DFT results

InGaZnO4 (amorphous, quench rate = 3 K/ps), O atom (bonded to 1 Ga and 2 Zn; 2.90 Å from the defect) at interstitial H (charge -1; as a hydroxyl; nearest metals Ga at 2.4 Å, Zn at 2.5 Å, Zn at 2.9 Å, Zn at 2.9 Å and Ga at 3.1 Å)
functional: r2SCAN meta-GGA
remark: such values missed their lab check; a learned potential made the glass; metals trap two of the electrons, and in HSE06 such forms are almost never as stable as charge +1
quadrupole coupling C_Q of ¹⁷O: 5.18 MHz
field-gradient asymmetry η: 0.39

amorphous mixed oxide of indium, gallium and zinc in the atomic proportions 3:1:1, O atom (bonded to 3 In and 1 Ga at 2.13 to 2.27 Å), defect-free, quenched sample 2
functional: r2SCAN with semicore states
remark: such values missed their lab check; a learned potential made the glass
quadrupole coupling C_Q of ¹⁷O: 1.95 MHz

amorphous In-Ga-Zn oxide (In:Ga:Zn = 4:2:3), O atom (bonded to 2 In and 1 Ga; to 3 In and 1 Ga without the defect; 2.34 Å from the defect) at an O vacancy (charge +2; the missing O was bonded to 2 In, 1 Ga and 1 Zn; nearest metals Ga at 2.1 Å, In at 2.4 Å, In at 2.5 Å, Zn at 2.7 Å and In at 3.0 Å)
functional: r2SCAN meta-GGA
remark: such values missed their lab check; a learned potential made the glass
quadrupole coupling C_Q of ¹⁷O: 3.58 MHz
field-gradient asymmetry η: 0.62

amorphous ternary oxide containing gallium and zinc in a mole ratio of 2 to 1, O atom (of a hydroxyl; neighbours Ga at 1.94 Å (which has 5 O), Ga at 2.01 Å (5 O); H at 0.983 Å; 0.98 Å from the defect) at interstitial H (charge +1; as a hydroxyl; nearest metals Ga at 2.4 Å, Ga at 2.5 Å, Zn at 2.8 Å, Zn at 2.9 Å and Zn at 3.3 Å)
functional: LAK on r2SCAN geometries
remark: such values missed their lab check; a learned potential made the glass; includes a lasting rearrangement of the glass; the sign means little, as η is near 1
quadrupole coupling C_Q of ¹⁷O: 5.76 MHz
field-gradient asymmetry η: 0.96